crystal	symmetry	theory	formation energy [eV per atom]
hexagonal intermetallic La$_5$Bi$_3$	P6$_3$/mcm	r²SCAN+rVV10	-1.01
Ta7Rh23Pt10	P-6m2	GGA-PBEsol	-0.45
rhombohedral bismuth ruthenium oxide (BiRu$_3$O$_9$)	R-3	r²SCAN+rVV10	-1.12
tetragonal barium tantalum oxide (BaTa$_4$O$_6$)	P4/mmm	r²SCAN	-2.67
full-Heusler Fe$_2$NbAl	-	r²SCAN	-0.22
orthorhombic manganese cobalt silicide (MnCo$_2$Si$_3$)	Cmmm	r²SCAN	-0.32
orthorhombic Na$_2$BaCuGaSi$_3$	Pmn2$_1$	r²SCANh	-0.24
tetragonal intermetallic CaPd$_2$Ga$_2$	P4/nmm	r²SCAN	-0.76
Bi4AuTe3	R-3m	r²SCAN+D4	-0.13
hexagonal W$_3$Si$_8$N$_{14}$	P-6m2	r²SCAN	-1.06
monoclinic magnesium nickel vanadium oxide (Mg$_{13}$Ni$_4$VO$_{18}$)	C2/m	r²SCAN+U	-2.60
monoclinic palladium hafnium titanium sulfide (PdHfTi$_2$S$_6$)	Cm	r²SCAN	-1.42
monoclinic silver gold tantalum fluoride (Ag$_8$AuTa$_7$F$_{48}$)	C2/m	r²SCAN	-2.76
Ca3Eu2C3P2	Pnma	r²SCAN	-0.78
trigonal zirconium indium carbide (Zr$_2$In$_2$C)	P-3m1	r²SCAN	-0.64
monoclinic La$_2$Zn$_2$SbAsO$_2$	P2/m	HSEsol	-1.91
orthorhombic Cr$_4$B$_3$N	Cmcm	r²SCAN	-0.51
perovskite NdCuO$_3$	Pnma	r²SCAN	-2.22
YPdTe2	P-3m1	r²SCAN+rVV10	-1.04
trigonal La$_7$BiTi$_8$Sb$_8$O$_{48}$	P312	HSE	-2.61
tetragonal intermetallic TiMo$_2$In	P4/nmm	r²SCAN	-0.07
tetragonal calcium cobalt silicide (CaCo$_7$Si$_3$)	P4/nmm	r²SCAN	-0.31
hexagonal intermetallic Mg$_{35}$Ir	P-6m2	r²SCAN	-0.03
triclinic Al$_{31}$Bi$_2$Sb$_{15}$As$_{16}$	P1	HSEsol	-0.36
hexagonal intermetallic Ni$_4$Cu$_7$Ga	P6$_3$	r²SCAN	-0.05
monoclinic intermetallic Sr$_3$Pd	P2$_1$/c	r²SCAN+rVV10	-0.33
monoclinic platinum indium oxide (PtIn$_{15}$O$_{24}$)	P2	HSE	-1.53
Na4Mg4CoBi3	C2/m	r²SCAN	-0.20
monoclinic intermetallic Au$_5$Zn	C2/m	LDA	-0.09
PuGeO4	I41/a	r²SCAN+rVV10	-2.71
rhombohedral magnesium indium gallium oxide (Mg$_3$InGaO$_6$)	R3m	r²SCAN	-2.49
rhombohedral nickel oxide (Ni$_8$O$_7$)	R-3m	r²SCAN	-1.01